Calculated properties

r²SCAN predicts that NbW2Mo8 [C2/m] (+2.4% biaxial strain in the (001) plane, other dimensions held) has a density of states within about 0.4 eV of the Fermi level of 0.534 states/eV per atom, an energy relative to the unstrained cell of 32.37 meV/atom and a mean in-plane stress, positive in tension of 13.10 GPa. PET-OMat-S (machine-learned potential) predicts that La3Ir7Pd2 [R-3m] has a shear modulus (Hill average) of 62.43 GPa, a Young's modulus (Hill average) of 167.2 GPa, an elastic constant C11 of 267.4 GPa, an elastic constant C12 of 145.2 GPa, an elastic constant C13 of 109.1 GPa and an elastic constant C33 of 293.2 GPa. revTPSS gives Zr2PtNiSi4 [Cmc21] (Cmc21 order with 50% unlike pairs) (remark: doubtful: it includes the strain energy of another functional's geometry) an energy relative to the Pm order of -12.82 meV/atom. N12 gives In4GaP2Sb3 [C2] (remark: doubtful: it includes the strain energy of another functional's geometry) a formation energy of 0.12 eV per atom. r2SCAN+D3(BJ) predicts that Cu2As2SeS [Pc] has a mean distance from the Cu site to its 4 nearest neighbours of 2.460 Å. PET-OMat-S (machine-learned potential) predicts that Cs2RbCoO6 [Fm-3m] has a longitudinal speed of sound in a polycrystal of 2.887 km/s, a transverse speed of sound in a polycrystal of 1.458 km/s and an elastic Debye temperature of 179.4 K. MACE-MPA-0 (machine-learned potential) gives MgLi2GeS4 [I-42m] a formation energy of -1.04 eV per atom. LDA predicts that KScSSe [R3m] has a volume of 22.9 Å³ per atom. LDA gives WAs [Cmcm] (remark: doubtful: it includes the strain energy of another functional's geometry) a formation energy of 0.11 eV per atom. PBEsol+DMFT predicts that Y2CoNi3Si4 [P-4m2] has a largest lasting moment of a d shell in the paramagnet of 0.332 μB, a largest instantaneous moment of a d shell of 1.417 μB and a mass enhancement of the quasiparticles of 1.284. r²SCAN predicts that RuCo4Al5 [P4/mmm] has a density of states within about 0.2 eV of the Fermi level of 0.302 states/eV per atom, a shear modulus (Hill average) of 135.9 GPa, a Young's modulus (Hill average) of 332.6 GPa, an elastic constant C11 of 348.0 GPa, an elastic constant C12 of 122.3 GPa and an elastic constant C13 of 126.1 GPa. r2SCAN+D3(BJ) gives Cu2MoCl6 [R-3] a formation energy of -0.92 eV per atom.